Computed values

amorphous 1:4:1 indium-gallium-zinc oxide, O atom (neighbours Ga at 1.89 Å (which has 4 O), Ga at 1.96 Å (4 O), Ga at 1.98 Å (4 O), Zn at 2.19 Å (4 O); 3.83 Å from the defect) at an O vacancy (charge +2; the missing O was bonded to 3 Ga; nearest metals Ga at 2.4 Å, Ga at 2.8 Å, Ga at 2.9 Å, Ga at 3.2 Å and Ga at 3.3 Å), 1 eV broadening applied, energy calibrant: measured ZnO peak; r2SCAN with half a core hole (remark: such values missed their lab check; a learned potential made the glass; includes a lasting rearrangement of the glass); onset of the O K-edge absorption (where the cross-section reaches 0.25 Mb) 533.34 eV; centroid of the O K-edge absorption (over 528 to 548 eV) 538.86 eV; peak energy of the O K-edge absorption (1st of 3 peaks) 535.7 eV; peak energy of the O K-edge absorption (2nd of 3 peaks) 538.4 eV; peak energy of the O K-edge absorption (3rd of 3 peaks) 545.5 eV
InGaZnO4 (amorphous, low density, 5.53 g/cm³), O atom (neighbours Ga at 1.82 Å (which has 4 O), In at 2.04 Å (5 O), In at 2.26 Å (4 O); 3.21 Å from the defect) at an O vacancy (charge 0; the missing O was bonded to 2 In and 1 Ga; nearest metals In at 1.9 Å, In at 2.0 Å, Ga at 2.9 Å, Zn at 3.9 Å and Zn at 4.0 Å), 1 eV broadening applied, energy calibrant: measured ZnO peak; LAK with a full core hole on r2SCAN geometries (remark: such values missed their lab check; a learned potential made the glass); onset of the O K-edge absorption (where the cross-section reaches 0.25 Mb) 531.31 eV; centroid of the O K-edge absorption (over 528 to 548 eV) 538.49 eV; peak energy of the O K-edge absorption (the only peak) 534.5 eV
amorphous 3:2:1 indium-gallium-zinc oxide, mean spectrum of 8 random O atoms, defect-free quenched configuration #5, spectral broadening 1 eV, measured ZnO peak used as the energy calibration standard; LAK with a full core hole on r2SCAN geometries (remark: such values missed their lab check; a learned potential made the glass); onset of the O K-edge absorption (where the cross-section reaches 0.25 Mb) 531.89 eV; centroid of the O K-edge absorption (over 528 to 548 eV) 538.36 eV; peak energy of the O K-edge absorption (the only peak) 534.0 eV
amorphous 2:1:3 indium-gallium-zinc oxide, O atom (neighbours Zn at 1.96 Å (which has 4 O), In at 2.07 Å (5 O), In at 2.16 Å (5 O), In at 2.37 Å (6 O)), defect-free quenched configuration #6, spectral broadening 1 eV, measured ZnO peak used as the energy calibration standard; LAK with a full core hole on r2SCAN geometries (remark: such values missed their lab check; a learned potential made the glass); onset of the O K-edge absorption (where the cross-section reaches 0.25 Mb) 531.31 eV; centroid of the O K-edge absorption (over 528 to 548 eV) 538.40 eV; peak energy of the O K-edge absorption (1st of 4 peaks) 532.8 eV; peak energy of the O K-edge absorption (2nd of 4 peaks) 535.1 eV; peak energy of the O K-edge absorption (3rd of 4 peaks) 538.1 eV; peak energy of the O K-edge absorption (4th of 4 peaks) 544.5 eV
a-In-Ga-O (cation ratio In:Ga = 1:1), O atom (neighbours Ga at 1.85 Å (which has 4 O), In at 2.15 Å (5 O), In at 2.22 Å (6 O), In at 2.23 Å (5 O); 1.47 Å from the defect) at an O vacancy (charge +2; the missing O was bonded to 3 In and 1 Ga; nearest metals In at 2.0 Å, In at 2.1 Å, Ga at 2.3 Å, In at 2.5 Å and Ga at 3.3 Å), 1 eV broadening applied, energy calibrant: measured ZnO peak; r2SCAN with half a core hole (remark: such values missed their lab check; a learned potential made the glass); onset of the O K-edge absorption (where the cross-section reaches 0.25 Mb) 531.91 eV; centroid of the O K-edge absorption (over 528 to 548 eV) 539.03 eV; peak energy of the O K-edge absorption (1st of 3 peaks) 533.7 eV; peak energy of the O K-edge absorption (2nd of 3 peaks) 539.4 eV; peak energy of the O K-edge absorption (3rd of 3 peaks) 544.4 eV
amorphous In-Zn oxide (In:Zn = 5:1), O atom (neighbours In at 2.11 Å (which has 5 O), In at 2.14 Å (5 O), In at 2.20 Å (5 O); 3.22 Å from the defect) at an O vacancy (charge +2; the missing O was bonded to 3 In; nearest metals In at 2.3 Å, In at 2.5 Å, In at 3.0 Å, In at 3.6 Å and In at 3.7 Å), 1 eV broadening, energy scale calibrated to ZnO's measured peak; LAK with a full core hole on r2SCAN geometries (remark: such values missed their lab check; a learned potential made the glass; includes a lasting rearrangement of the glass); onset of the O K-edge absorption (where the cross-section reaches 0.25 Mb) 530.76 eV; centroid of the O K-edge absorption (over 528 to 548 eV) 538.00 eV; peak energy of the O K-edge absorption (1st of 6 peaks) 531.9 eV; peak energy of the O K-edge absorption (2nd of 6 peaks) 533.5 eV; peak energy of the O K-edge absorption (3rd of 6 peaks) 535.4 eV; peak energy of the O K-edge absorption (4th of 6 peaks) 537.2 eV
a-In-Zn-O (cation ratio In:Zn = 1:5), O atom (neighbours Zn at 1.94 Å (which has 4 O), Zn at 1.95 Å (4 O), Zn at 1.97 Å (3 O), Zn at 2.01 Å (3 O); 2.65 Å from the defect) at an O vacancy (charge 0; the missing O was bonded to 4 Zn; nearest metals Zn at 1.5 Å, Zn at 1.8 Å, Zn at 2.0 Å, Zn at 2.4 Å and Zn at 3.2 Å), 1 eV broadening applied, energy calibrant: measured ZnO peak; r2SCAN with a full core hole (remark: such values missed their lab check; a learned potential made the glass); onset of the O K-edge absorption (where the cross-section reaches 0.25 Mb) 532.08 eV; centroid of the O K-edge absorption (over 528 to 548 eV) 538.44 eV; peak energy of the O K-edge absorption (the only peak) 534.8 eV
amorphous Ga-Zn oxide (Ga:Zn = 1:1), O atom (neighbours Ga at 1.82 Å (which has 4 O), Ga at 1.93 Å (5 O), Zn at 2.01 Å (4 O); 1.91 Å from the defect) at an O vacancy (charge +2; the missing O was bonded to 2 Ga and 1 Zn; nearest metals Zn at 2.1 Å, Ga at 2.1 Å, Ga at 2.5 Å, Ga at 3.1 Å and Ga at 3.7 Å), 1 eV broadening, energy scale calibrated to ZnO's measured peak; LAK with a full core hole on r2SCAN geometries (remark: such values missed their lab check; a learned potential made the glass; includes a lasting rearrangement of the glass); onset of the O K-edge absorption (where the cross-section reaches 0.25 Mb) 532.18 eV; centroid of the O K-edge absorption (over 528 to 548 eV) 538.56 eV; peak energy of the O K-edge absorption (1st of 2 peaks) 534.5 eV; peak energy of the O K-edge absorption (2nd of 2 peaks) 542.2 eV
a-Ga-Zn-O (cation ratio Ga:Zn = 1:5), O atom (neighbours Zn at 1.95 Å (which has 4 O), Zn at 1.96 Å (4 O), Zn at 2.01 Å (4 O), Zn at 2.07 Å (4 O)), defect-free quenched configuration #6, spectral broadening 1 eV, measured ZnO peak used as the energy calibration standard; LAK with a full core hole on r2SCAN geometries (remark: such values missed their lab check; a learned potential made the glass); onset of the O K-edge absorption (where the cross-section reaches 0.25 Mb) 531.80 eV; centroid of the O K-edge absorption (over 528 to 548 eV) 538.53 eV; peak energy of the O K-edge absorption (1st of 4 peaks) 534.1 eV; peak energy of the O K-edge absorption (2nd of 4 peaks) 537.5 eV; peak energy of the O K-edge absorption (3rd of 4 peaks) 540.5 eV; peak energy of the O K-edge absorption (4th of 4 peaks) 545.6 eV
amorphous In-Ga oxide (In:Ga = 2:1), O atom (neighbours Ga at 1.90 Å (which has 4 O), In at 2.12 Å (6 O), In at 2.17 Å (6 O), In at 2.26 Å (6 O)), defect-free, quenched sample 6, 1 eV broadening, energy scale calibrated to ZnO's measured peak; LAK with a full core hole on r2SCAN geometries (remark: such values missed their lab check; a learned potential made the glass); onset of the O K-edge absorption (where the cross-section reaches 0.25 Mb) 532.80 eV; centroid of the O K-edge absorption (over 528 to 548 eV) 538.59 eV; peak energy of the O K-edge absorption (1st of 3 peaks) 534.4 eV; peak energy of the O K-edge absorption (2nd of 3 peaks) 538.2 eV; peak energy of the O K-edge absorption (3rd of 3 peaks) 543.9 eV
a-In-Zn-O (cation ratio In:Zn = 1:1), O atom (neighbours Zn at 1.92 Å (which has 4 O), Zn at 2.01 Å (4 O), In at 2.22 Å (5 O), In at 2.27 Å (6 O)), defect-free quenched configuration #7, spectral broadening 1 eV, measured ZnO peak used as the energy calibration standard; LAK with a full core hole on r2SCAN geometries (remark: such values missed their lab check; a learned potential made the glass); onset of the O K-edge absorption (where the cross-section reaches 0.25 Mb) 531.49 eV; centroid of the O K-edge absorption (over 528 to 548 eV) 538.29 eV; peak energy of the O K-edge absorption (1st of 3 peaks) 534.2 eV; peak energy of the O K-edge absorption (2nd of 3 peaks) 536.8 eV; peak energy of the O K-edge absorption (3rd of 3 peaks) 541.1 eV
amorphous In-Zn oxide (In:Zn = 1:2), O atom (neighbours Zn at 2.04 Å (which has 4 O), Zn at 2.09 Å (4 O), In at 2.11 Å (5 O), In at 2.15 Å (6 O)), defect-free, quenched sample 3, 1 eV broadening, energy scale calibrated to ZnO's measured peak; LAK with a full core hole on r2SCAN geometries (remark: such values missed their lab check; a learned potential made the glass); onset of the O K-edge absorption (where the cross-section reaches 0.25 Mb) 531.64 eV; centroid of the O K-edge absorption (over 528 to 548 eV) 538.42 eV; peak energy of the O K-edge absorption (1st of 3 peaks) 534.5 eV; peak energy of the O K-edge absorption (2nd of 3 peaks) 538.5 eV; peak energy of the O K-edge absorption (3rd of 3 peaks) 541.4 eV
amorphous 5:1:6 indium-gallium-zinc oxide, O atom (neighbours Zn at 1.96 Å (which has 4 O), Zn at 2.02 Å (4 O), Zn at 2.08 Å (3 O), In at 2.26 Å (6 O); 2.35 Å from the defect) at an O vacancy (charge 0; the missing O was bonded to 4 Zn; nearest metals Zn at 1.6 Å, Zn at 1.6 Å, Zn at 1.7 Å, Zn at 2.1 Å and Ga at 3.5 Å), 1 eV broadening applied, energy calibrant: measured ZnO peak; LAK with a full core hole on r2SCAN geometries (remark: such values missed their lab check; a learned potential made the glass); onset of the O K-edge absorption (where the cross-section reaches 0.25 Mb) 531.91 eV; centroid of the O K-edge absorption (over 528 to 548 eV) 538.21 eV; peak energy of the O K-edge absorption (1st of 3 peaks) 534.0 eV; peak energy of the O K-edge absorption (2nd of 3 peaks) 538.6 eV; peak energy of the O K-edge absorption (3rd of 3 peaks) 543.8 eV
a-In-Zn-O (cation ratio In:Zn = 2:1), O atom (neighbours Zn at 1.95 Å (which has 4 O), In at 2.10 Å (5 O), In at 2.16 Å (6 O), In at 2.28 Å (6 O)), defect-free quenched configuration #3, spectral broadening 1 eV, measured ZnO peak used as the energy calibration standard; LAK with a full core hole on r2SCAN geometries (remark: such values missed their lab check; a learned potential made the glass); onset of the O K-edge absorption (where the cross-section reaches 0.25 Mb) 531.71 eV; centroid of the O K-edge absorption (over 528 to 548 eV) 538.32 eV; peak energy of the O K-edge absorption (1st of 3 peaks) 533.7 eV; peak energy of the O K-edge absorption (2nd of 3 peaks) 536.6 eV; peak energy of the O K-edge absorption (3rd of 3 peaks) 546.5 eV
amorphous In-Ga oxide (In:Ga = 1:2), O atom (neighbours Ga at 1.90 Å (which has 5 O), In at 2.04 Å (6 O), In at 2.07 Å (5 O); 3.62 Å from the defect) at an O vacancy (charge 0; the missing O was bonded to 1 In and 2 Ga; nearest metals Ga at 1.4 Å, Ga at 2.0 Å, In at 2.1 Å, Ga at 3.4 Å and Ga at 3.4 Å), 1 eV broadening, energy scale calibrated to ZnO's measured peak; LAK with a full core hole on r2SCAN geometries (remark: such values missed their lab check; a learned potential made the glass); onset of the O K-edge absorption (where the cross-section reaches 0.25 Mb) 531.43 eV; centroid of the O K-edge absorption (over 528 to 548 eV) 538.87 eV; peak energy of the O K-edge absorption (1st of 2 peaks) 532.4 eV; peak energy of the O K-edge absorption (2nd of 2 peaks) 538.4 eV
amorphous 1:3:6 indium-gallium-zinc oxide, O atom (neighbours Ga at 1.87 Å (which has 4 O), Zn at 2.01 Å (4 O), Zn at 2.06 Å (4 O), In at 2.15 Å (5 O)), defect-free quenched configuration #8, spectral broadening 1 eV, measured ZnO peak used as the energy calibration standard; LAK with a full core hole on r2SCAN geometries (remark: such values missed their lab check; a learned potential made the glass); onset of the O K-edge absorption (where the cross-section reaches 0.25 Mb) 532.61 eV; centroid of the O K-edge absorption (over 528 to 548 eV) 538.74 eV; peak energy of the O K-edge absorption (1st of 4 peaks) 534.5 eV; peak energy of the O K-edge absorption (2nd of 4 peaks) 539.4 eV; peak energy of the O K-edge absorption (3rd of 4 peaks) 542.0 eV; peak energy of the O K-edge absorption (4th of 4 peaks) 545.3 eV